Calculated properties

Task: estimate the r²SCAN result for Sc₃CdN in No. 221.
Answer: modulus of rigidity (G) 88 GPa and modulus of elasticity in tension 209 GPa

Q: What does HSE06 give for BaMg₂Sb₂ in No. 164?
A: The ΔEf is -0.93 eV per atom.

Q: What does r2SCAN+rVV10 give for Bi₅Al₃Br₁₂ in No. 167?
A: The bulk modulus K is 19 GPa.

Task: estimate the r²SCAN result for a (231)-oriented surface of HfRuSi in No. 46.
Answer: E_surf 2.21 J m⁻²

Q: What does r2SCAN+rVV10 give for Ni4InSb12 in Im-3?
A: The magnetization M is 0.00 μB/atom.

Q: What does r²SCAN give for a (111)-oriented surface of BiZrO₄ in No. 13?
A: The E_vac − E_VBM is 6.05 eV.

Q: What does the study of a defect (r2SCAN+rVV10, against HSE06's band edges) give for substitutional Mo on the Ag site (Mo_Ag) in Ag₂HgSiTe₄ in No. 121?
A: The defect formation energy at mid-gap under the most favorable growth conditions is 2.91 eV.

Task: estimate the BEEF-vdW, on RPBE's structures result for a (001)-oriented surface of Zr₃B₄ in No. 71.
Answer: ΔE_ads of H* (DFT, BEEF-vdW) -0.72 eV, OH adsorption energy (BEEF-vdW) -2.06 eV and BEEF-vdW adsorption energy of H relative to that of OH 1.34 eV

Task: estimate the r²SCAN result for a neutral In vacancy in In4Sn3O12 in P-1.
Answer: change in total cell magnetization due to one vacancy 1 μB

Q: What does r²SCAN give for a (001)-oriented surface of Ag₂GeO₃ in No. 19?
A: The E_surf is 0.84 J m⁻².

Task: estimate the HSE06 result for Sr₃Ge₂O₇ in No. 2.
Answer: calculated direct band gap 5.01 eV

Q: What does HSE06 give for La₇LuCu₁₆O₃₂ in No. 5?
A: The D_calc is 6.71 g cm⁻³ and the energy relative to competing phases is 14 meV/atom.

Task: estimate the r2SCAN+rVV10 result for Ag2HgGeTe3Se in Cm.
Answer: ΔEf -0.12 eV per atom

Task: estimate the r²SCAN result for TcNi in No. 123.
Answer: transport spin polarization (negative if minority spins dominate) 0.00 %, lowest plasma frequency ωp along any direction 5.85 eV, free-carrier plasma frequency along the direction where it is highest 8.60 eV, ρλ product 5.4 10⁻¹⁶ Ω m², minimum ρλ over the transport axes 3.9 10⁻¹⁶ Ω m² and ρ × λ (worst-case axis) 6.9 10⁻¹⁶ Ω m²

Task: estimate the r²SCAN result for the (221) surface of V6CoSi in Pm-3 (no spin).
Answer: E_vac − EF 3.91 eV

Q: What does r²SCAN give for Sc₈Pd₂Pt in No. 12?
A: The ΔEf is -0.62 eV per atom.

Q: What does r2SCAN+rVV10 give for Ag₁₆Cd₇Ge₈IrTe₈Se₂₄ in No. 1 (remark: the magnetic order is undecided)?
A: The maximum local magnetic moment is 0.39 μB, the saturation magnetization is 0.00 T and the ferromagnetic stabilization energy relative to the lowest competing magnetic order is -4 meV per magnetic atom.

Q: What does r²SCAN give for Pb₃O₂Br₂ in No. 62?
A: The D_calc is 7.36 g cm⁻³, the energy relative to competing phases is -21 meV/atom and the cohesion energy is 3.64 eV per atom.

Task: estimate the HSEsol result for MgGa2Te2Se2 in C2.
Answer: calculated bandgap energy 2.34 eV

Q: What does r2SCAN+rVV10 give for HfSn₂F₈ in No. 12?
A: The magnetization M is 0.00 μB/atom.

Q: What does r2SCAN+rVV10 give for Ag₂CdGeTe₄ in No. 82?
A: The mean atomic volume is 31.7 Å3/atom.

Q: What does r2SCAN+D4 give for Nd₃NSe₃ in No. 62?
A: The mean atomic volume is 25.4 Å3/atom.

Q: What does r2SCAN+rVV10 give for a (001)-oriented surface of Cs₃(SeH)Se in No. 14?
A: The E_surf is 0.26 J m⁻².

Task: estimate the r²SCAN result for MnFeSn4 in I422.
Answer: D_calc 8.08 g cm⁻³, cohesion energy 3.39 eV per atom and electronic density of states at the Fermi level N(EF) 0.47 per eV per atom